DFT results

* RhO2 in Pa-3: LDA density of states within about 0.4 eV of the Fermi level 0.650 states/eV per atom
* tetragonal Mg-Ta-Pd compound Mg3TaPd4 in P4/mmm: HSE06 density of states within about 0.2 eV of the Fermi level 0.376 states/eV per atom
* tetragonal strontium rhodium phosphide SrRh4P3 in P4/mmm: PBEsol+DMFT largest lasting moment of a d shell in the paramagnet 0.046 μB, largest instantaneous moment of a d shell 1.199 μB
* orthorhombic silver iron tin sulfide Ag2FeSnS4 in Fmm2, Bi_Sn center, 1-in-4 replacement: HSE06 calculated widest gap near the Fermi level 0.567 eV, calculated gap between filled and empty levels 0.000 eV